First-principles data

atomic O adsorbed on Ru(0001) precovered with 3.9 O per nm², 1.02 nm² cell by r2SCAN+rVV10//rev-vdW-DF2 (remark: the same calculation in rev-vdW-DF2 missed its lab check on clean surfaces) -> formation energy relative to H2O(g) and H2(g) -0.10 eV, ΔE_ads relative to the clean surface (positive = weaker adsorption) 0.62 eV